Calculated properties

According to PBEsol, Ti<sub>2</sub>AgCu intermetallic (P4mm) ((001) biaxial strain, ε<sub>∥</sub> = +1.5%, ε<sub>⊥</sub> = 0) has a theoretical band gap of 0.00 eV.